Calculated properties

- trigonal Cu2Al3 (#164), suspended 0.74 nm diameter [10-10]-oriented nanowire, 21 atoms per unit cell, composition Al13Cu8, T = 300 K, transport along the wire axis: r2SCAN (remark: not checked against measurements; partly reconstructed from the ideal cut) ballistic Landauer conductance 2.92 G₀, G_ballistic/A 0.528 ×10¹⁵ S/m², specific ballistic conductance (G/A) divided by its bulk value 0.945, bulk-normalized conductivity (CRTA, same τ as bulk) 0.438
- amorphous Sc2O3, reaction Sc-O + HF → Sc-F + H-O of one molecule with one Sc-O bond, at one 2.11 Å bond picked for a low product, with the attacked Sc bonded to 6 O, and the leaving O to 4 Sc at angles of 101°, 104° and 113° to the bond: r2SCAN+rVV10 (remark: this method missed its lab check on reaction energies; a learned potential made the glass; other bonds change too; the search is unsure in glasses with a metal; the molecule falls apart with no barrier; the attacked bond doesn't fully break) reaction Gibbs energy at 25 °C and 1 bar partial pressure of each gas -1.48 eV, reaction Gibbs energy at 400 °C and 1 bar partial pressure of each gas -0.91 eV, reaction Gibbs energy at 900 °C and 1 bar partial pressure of each gas -0.17 eV
- dissociation of adsorbed Si2Cl6 into 2 SiCl3* on Co/Si-terminated CoSi(100) precovered with 3.4 CO nm⁻², slab cell with a surface area of 1.17 nm²: RPBE//rev-vdW-DF2 (remark: any barrier to entering the layer is left out; only an estimate, as no saddle converged) E_TS relative to the gas-phase reactant 2.22 eV
- orthorhombic Hf0.5Zr0.5O2 between TiN(111) electrodes with 5.6 more O per nm², Hf atom (bonded to 1 H at 1.99 Å and 6 O at 2.04 to 2.39 Å; bonded to the added H; 2.7 Å into the orthorhombic Hf0.5Zr0.5O2 from the electrode's outer plane that the polarization points towards) at H on O's site (1.9 Å into the orthorhombic Hf0.5Zr0.5O2 from the electrode's outer plane that the polarization points towards) in a stack: PBEsol ΔSCF on r2SCAN geometries (remark: atoms' shifts narrowly missed their lab check; one small model of the interface; the oxide has a head-to-head domain wall; without the defect, a final state screened by an electron from the metal, up to 1 eV under the poorly screened one; a final state screened by an electron from the metal, up to 1 eV under the poorly screened one; the frozen core made Hf's shifts 21% too large in test molecules) ΔE_B(Hf 4f) relative to the same atom in the defect-free system -0.93 eV, contribution of initial-state effects to the hafnium 4f XPS shift compared with the same atom without the defect -0.54 eV, core-hole screening contribution to the Hf 4f shift with respect to the same atom in the absence of the defect -0.39 eV
- substitutional Cl on the O site in amorphous Ga-Zn-O (Ga:Zn = 1:1), averaged across sites: HSE06 (relaxed in HSE06) (remark: a learned potential made the glass; not checked against measurements) energy change on filling the oxygen vacancy from ½Cl2 (charge 0 before and +1 after, Fermi level at the conduction band edge, negative if favourable) -1.42 eV, energy change on filling the oxygen vacancy from ½Cl2 (charge +2 before and +1 after, Fermi level at the conduction band edge, negative if favourable) -2.75 eV
- added chlorine atom in amorphous TiSi, in one cell, at the highest saddle of the easiest endless path, with nearby atoms Ti 2.27, Ti 2.32, Ti 2.34, Ti 2.51, Si 2.60 Å away: r2SCAN (remark: a learned potential made the glass) Bader charge on Cl -0.99 e, partial atomic volume Ω_Cl (rough estimate) 24.8 Å^3, largest displacement of any host atom (here Si) 1.03 Å
- gaseous IrMeF, name: fluoro(methyl)iridium: G0W0@ωB97X-D3(BJ)//ωB97X-D3(BJ) (remark: not checked against measurements; a ground state's spin is unsure) binding energy of occupied level 13, counted from the highest, with levels of like energy grouped 16.6 eV, binding energy of occupied level 14, counted from the highest, with levels of like energy grouped 23.6 eV, binding energy of occupied level 15, counted from the highest, with levels of like energy grouped 34.6 eV
- gaseous SiH3OO, name: silylperoxyl radical: binary-encounter-Bethe (BEB) theory on G0W0 levels//ωB97X-D3(BJ) (remark: this method missed its lab check) σ_max (total electron-impact ionization) 7.09 Å²
- wurtzite aluminum nitride, substitutional Au impurity at the Al site, total magnetic moment 1 μB for q = -1 and 0 μB for q = -2: HISS (remark: such values missed their lab check) vertical PL energy, conduction band electron captured by the defect at q = -1 2.64 eV, vertical photoionization energy for electron emission from charge state -2 4.15 eV, vertical transition energy for radiative hole capture, initial charge state -2 2.47 eV, vertical optical transition energy for hole ionization at q = -1 3.97 eV
- ruthenium (#194), ordered alloy with Sc substituting for 1 of 16 Ru atoms, neutral Ru15Sc supercell, space group P-6m2, uniaxial tension along [0001], all other stress components relaxed: PBEsol true stress at 1% tensile strain 4.87 GPa, true stress at 2.5% tensile strain 11.6 GPa, true stress at 5% tensile strain 21.1 GPa, true stress at 7.5% tensile strain 28.4 GPa, true stress at 10% tensile strain 32.5 GPa, true stress at 12.5% tensile strain 33.9 GPa
- 2H-MoTe2 (P63/mmc), Ga on Mo's site, in the growth that favours it most, with chemical potentials relative to the elements of -0.88 eV for Ga and -0.82 eV for Mo: r2SCAN+rVV10 with HSE06 band edges (remark: not checked against measurements) formation energy at the VBM for charge state 0 2.85 eV, formation energy at the VBM for charge state -1 3.48 eV, formation energy at the VBM for charge state -2 4.45 eV, formation energy at the VBM for charge state -3 5.82 eV, ΔH_f (E_F = E_VBM + E_g/2) 2.85 eV
- gas-phase proton-transfer reaction SiBr4 + HN(CH3)2 → SiBr3N(CH3)2 + HBr: ωB97M-V//ωB97X-D3(BJ) molar reaction enthalpy Δ_rH at T = 298 K 0.4 kJ/mol, reaction Gibbs energy Δ_rG at 100 °C and 1 bar 1.9 kJ/mol, reaction Gibbs energy Δ_rG at 200 °C and 1 bar 2.4 kJ/mol, reaction Gibbs energy Δ_rG at 300 °C and 1 bar 2.9 kJ/mol, reaction Gibbs energy Δ_rG at 400 °C and 1 bar 3.3 kJ/mol
- a-InGaZnO (In:Ga:Zn = 2:1:2), Zn atom (bonded to 4 O; 2.76 Å from the defect) at interstitial H (charge +1; as a hydroxyl; nearest metals Ga at 2.5 Å, Ga at 2.5 Å, Zn at 2.6 Å, In at 2.7 Å and In at 2.7 Å): r2SCAN (remark: such values missed their lab check; a learned potential made the glass; includes a lasting rearrangement of the glass) C_Q (e²qQ/h) of ⁶⁷Zn 13.8 MHz, electric-field-gradient (EFG) asymmetry η 0.81
- H loss from SiH3Cl* to give SiH2Cl* and H* on the Si-terminated (10-12) facet of NbSi2 already carrying 5.2 I adatoms per nm², slab cell with a surface area of 1.53 nm²: rev-vdW-DF2 (remark: this method missed its lab check on clean surfaces' barriers; the saddle has no imaginary mode on a rigid slab; the layer rearranges into a higher form than its reference, and a lower one may exist; getting through the layer probably has a higher barrier) activation energy from the adsorbed reactant 0.15 eV, reverse activation energy relative to the separately adsorbed products 0.56 eV, E_TS relative to the gas-phase reactant -0.32 eV
- diamond-cubic Ge (Fd-3m), As on Ge's site next to a vacancy of Ge, at the measured lattice, charge 0, spin 1/2, about Cs symmetry, nucleus: Ge with 4 Ge at 2.45 to 2.46 Å, 4.18 Å from the atom with the most spin: DD-PBE0 on HSE06 geometries (remark: probably depends on the cell's size; sensitive to the k-mesh; rough, as it's sensitive to the k-mesh; the isotropic part lacks core polarization) isotropic ⁷³Ge hyperfine constant -5.30 MHz, ⁷³Ge dipolar hyperfine constant T (A∥ = a_iso + 2T) -1.83 MHz
- pristine Cu2O(111), surface Cu atom (bonded to 2 O; 0.7 Å below the adsorbate-free surface's top heavy atom) beside reacted GaMe3 (split into C2H6Ga (on O) and CH3O (with O from the slab, with no bond to the surface)), 0.81 nm⁻² coverage: r2SCAN+rVV10 (remark: another termination may be more stable; the surface is metastable, as it has a lower form; includes a rearrangement of the slab; other products may be lower) bonded Cu–O distance 1.84 Å